With HSE06, we obtain for S on C's site near the interface of SiO2 on the polar faces of 4H-SiC (1.2 Å into the 4H-SiC from interface 1, the Si face, (0001), of 4H-SiC against SiO2, at a site bonded to 4 Si) (remark: one site in one model; this method missed its lab check) an effective U for charge state +1 of -0.01 eV. With optB88-vdW//rev-vdW-DF2, we obtain for the reaction Ti(N(CH3)2)2Cl2(g) + (CH3)3CNH2(g) → TiN(s) + 1/2 CH3CH(CH3)CH3(g) + 1/2 CH3C(CH2)CH3(g) + HN(CH3)2(g) + CH3NCH2(g) + 2 HCl(g) (remark: this method missed its lab check, putting depositions too far uphill) an electronic contribution to the reaction energy of 2.08 eV, a Gibbs reaction energy at 200 °C, all gases at 1 bar each of -0.19 eV, a Gibbs reaction energy at 300 °C, all gases at 1 bar each of -0.58 eV and a Gibbs reaction energy at 400 °C, all gases at 1 bar each of -0.98 eV. Calculations on SiHMe3 adsorbed on bare rutile SnO2(110) (coverage 0.78 per nm², intact) with ωB97M-V//r²SCAN+rVV10 (remark: not checked against measurements; depends on the slab's thickness; at best metastable, as a reacted form is lower in r2SCAN+rVV10) yield an adsorption energy, negative when adsorption is favourable of -1.37 eV. With DD-PBE0 on HSE06 geometries, we obtain for an interstitial Co atom in zinc-blende SiGe (an ordered alloy, charge +1, spin 1, about Td symmetry, nucleus: Ge with 4 Si at 2.40 Å, 4.86 Å from the atom with the most spin, mean of 4 alike) (remark: the isotropic part lacks core polarization) a ⁷³Ge Fermi contact hyperfine interaction of 1.37 MHz and an anisotropic ⁷³Ge hyperfine coupling constant b (A∥ = a + 2b) of 0.04 MHz.